With r2SCAN+rVV10//rev-vdW-DF2, we obtain for the elementary step CH3CH2OH* → CH3CHOH* + H* on Ru(0001) precovered with 1.9 cyclopentadienyl groups per nm² (1.59 nm² surface supercell) (remark: the same calculation in rev-vdW-DF2 missed its lab check on clean surfaces' barriers; the clean surface's cell may differ in width) a ΔΔE_TS (covered − clean, each vs. gas phase) of 0.25 eV.

With DFT-r2SCAN, we obtain for Be on Ta's site in amorphous Ru37Ta37N26 (mean over sites) (remark: not checked against measurements; a learned potential made the glass; only 1 site gave a value; sites were chosen for an easy hop of the host's atom) a vacancy exchange barrier with a neighboring Ta vacancy of 0.05 eV.

Calculations on an O atom (bonded to 1 Ga and 3 Zn at 1.87 to 2.09 Å) (the higher in coupling of 2 such) in a-Ga-Zn-O (cation ratio Ga:Zn = 1:5) (melt-quench model no. 4, without defects) with DFT-r2SCAN (remark: such values missed their lab check; a learned potential made the glass; the sign means little, as η is near 1) yield an oxygen-17 quadrupolar coupling C_Q of 2.73 MHz and a quadrupole asymmetry parameter η of 0.97.

Calculations on gaseous TiCl2(NMe2)2 (name: dichlorobis(dimethylamido)titanium) with G0W0@ωB97X-D3(BJ)//ωB97X-D3(BJ) (remark: not checked against measurements) yield an ionization energy of occupied level 13, counted from the highest, degenerate levels grouped of 16.0 eV, an ionization energy of occupied level 14, counted from the highest, degenerate levels grouped of 16.4 eV, an ionization energy of occupied level 15, counted from the highest, degenerate levels grouped of 20.4 eV, an ionization energy of occupied level 16, counted from the highest, degenerate levels grouped of 23.3 eV, an ionization energy of occupied level 17, counted from the highest, degenerate levels grouped of 23.6 eV and an ionization energy of occupied level 18, counted from the highest, degenerate levels grouped of 27.7 eV.

With HSE06 ΔSCF, we obtain for a Ga atom (bonded to 3 O at 1.85 to 1.88 Å and 1 N at 1.96 Å; bonded to the added N; 0.3 Å into the amorphous InGaZn4O7 from the interface) at an O vacancy with added N (charge +2; spin moment 1 μB; 0.6 Å into the amorphous HfO2 from the interface) in a stack of a-HfO2/a-InGaZn4O7 stack (remark: atoms' shifts narrowly missed their lab check; one small model of the interface; the mean of any spin-split line; includes a wider rearrangement of the stack) a Ga 2p core-level shift with respect to the mean binding energy in the interior of a-InGaZn4O7 without the defect of 0.07 eV.

Calculations on gaseous Mn(OH)(acac) (name: (acetylacetonato)(hydroxo)manganese) with binary-encounter-Bethe (BEB) theory on Hartree-Fock orbitals with an ωB97M-V threshold (remark: not checked against measurements) yield a total electron-impact ionization cross section at 70 eV of 17.6 Å², a total electron-impact ionization cross section at 100 eV of 17.9 Å², a total electron-impact ionization cross section at 200 eV of 15.2 Å², a total electron-impact ionization cross section at 500 eV of 9.49 Å² and a total electron-impact ionization cross section at 1000 eV of 5.90 Å².

With rev-vdW-DF2, we obtain for CH3N(CH3)CH2C(CH3)O(a) → CH3CCH2N(CH3)CH3(a) + O(a) on the Al-terminated (100) face of NiAl (remark: this method missed its lab check) a reaction barrier measured from the adsorbed reactant of 0.75 eV and a transition-state energy relative to the gas-phase reactant of -2.62 eV.

Calculations on a dangling bond of Ge3≡Ge• type near the Ge(001)/SiO2 interface (Ge side, 1.0 Å from interface 2, Fermi level at the top of the Ge valence band, w.r.t. H2 molecules) with DFT-HSE06 (remark: one site in one model; not checked against measurements) yield a defect formation energy with the hydrogen-passivated site as the starting structure, charge +1 of 1.28 eV, a defect formation energy with the hydrogen-passivated site as the starting structure, charge 0 of 0.83 eV and a defect formation energy with the hydrogen-passivated site as the starting structure, charge -1 of 0.76 eV.

Calculations on a Zn atom (bonded to 4 O; 3.63 Å from the defect) at an O vacancy holding one H (charge +1; as H on metal; the missing O was bonded to 4 Zn; nearest metals Zn at 1.8 Å, Zn at 2.1 Å, Zn at 2.7 Å, Zn at 2.8 Å and Ga at 3.5 Å) in non-crystalline In–Ga–Zn oxide with [In]:[Ga]:[Zn] = 1:3:6 with DFT-r2SCAN (remark: not checked against measurements; a learned potential made the glass; without the cell's charged background, about 0.2 eV higher per unit of positive charge; with the core hole its sign may differ) yield a ΔEB(Zn 1s, initial state) with respect to the pristine-film Zn average of 0.17 eV and a Zn 1s BE shift (initial state only, same atom, defective minus pristine) of 0.10 eV.

With r2SCAN+rVV10, we obtain for a slab model of the monoclinic ZrO2 (001) surface (P21/c, free-standing, 6 cation layers) (2×1 cell, bare, 1 La_Zr + 1 H_i per 54 Å² cell, dopants in the second cation layer) (remark: this method missed its lab check) a ΔE_seg referenced to the film's central layers (negative if exothermic) of -0.919 eV per La.

Calculations on N replacing O in ordered Hf0.5Zr0.5O2 [Pc, no. 7] (on the O sublattice with 2 Hf and 2 Zr neighbours, average bond length 2.19 Å, total magnetization 0 μB for q = +5 and 1 μB for q = +4, in a metastable structure at q = +5) with HISS (remark: it has rearranged away from the named sites; one charge is never the lowest (negative U); an unsure charge correction; a lower structure may be missing; the host also self-traps holes; such values missed their lab check) yield a vertical valence-band-to-defect transition energy, initial charge +5 of 2.25 eV.

Calculations on the band of the N-H stretch of weakly hydrogen-bonded NH2 bonded to Hf and Si (one mode per cell) at the reacting site after the step N-H* + HfCl4 → N-HfCl3* + HCl on (101) facet of SiO2 (α-cristobalite) terminated by NH2 at an areal density of 4.9 nm⁻² (1.6 nm² supercell) with r2SCAN+rVV10 (remark: such values missed their lab check in r2SCAN+rVV10; one of several forms of this termination; the product may have lower forms; rough for a hydrogen-bonded group) yield a fundamental frequency in the Morse oscillator model of 3215 cm⁻¹.

Calculations on a Cl atom (in CH3AlCl; bonded to Al, and to La of the surface; accepting 2 H bonds from O) of the adsorbed product of the step O-H* + AlMe2Cl → O-AlMeCl* + CH4 on hydroxylated h-La2O3(0001) with 10.0 OH nm⁻² (at a coverage of 0.83/nm²) with r2SCAN on r2SCAN+rVV10 geometries (remark: one of several forms of this termination; the surface is metastable, as it has a lower form; the product may have lower forms) yield an initial-state Bader charge of Cl (no core hole) of -0.84 e.

Calculations on CH3OH* → CH3O* + H* on Ir(111) already carrying 2.9 × 10¹⁴ CH2CHCH2/cm² (1.03 nm² surface supercell) with harmonic transition-state theory on rev-vdW-DF2 (remark: this method missed its lab check on clean surfaces' barriers) yield a log10 k_fwd (s⁻¹) at 200 °C of 7.6, a log10 k_fwd (s⁻¹) at 300 °C of 8.3, a log10 k_fwd (s⁻¹) at 400 °C of 8.8 and a log₁₀(k_−1/s⁻¹), reverse step, per site with θ = 1 for each reacting adsorbate, T = 300 °C of 7.9.

With r2SCAN ΔSCF on r2SCAN+rVV10 geometries, we obtain for a Cl atom (in ClF, which has no bond to the surface; bonded to F) of reacted ClF3 (split into ClF (with no bond to the surface) and 2 × F (on Si)) on H/4H-SiC(0001) (1 ML, atop Si) (at a coverage of 1.02/nm²) (remark: other products may be lower; less sure, as electrons probably drifted into a level that the hole pulls down; a charge-transfer final state, so the main line may lie higher) a BE(Cl 2p3/2) relative to E_vac of the surface prior to adsorption (single-line experimental calibration) of 204.93 eV.

With DFT-r2SCAN, we obtain for the recoil ejection of Cl from the surface of chlorinated monoclinic HfO2(-111) with 2.3 terminal Cl per nm² and 6.9 bridging Cl per nm² (chlorine at a depth of 0.47 Å from the slab's highest atom, attached through 3 Cl–Hf bonds, recoiling perpendicularly outward, 0 K, 1.31 nm² cell) a mean Cl-Hf bond length between it and the substrate before the kick of 2.85 Å, a pre-kick Bader charge of the kicked Cl of -0.65 e and a mean Bader charge on the bonded Hf neighbors before the kick of 2.56 e.